{"compound": "Pd₆SbTe₂", "space_group": "I4mm, no. 107", "method": "r2SCAN", "reflectivity (450 nm) [%]": 46, "reflectivity (550 nm) [%]": 57, "reflectivity (633 nm) [%]": 63, "reflectivity (650 nm) [%]": 62}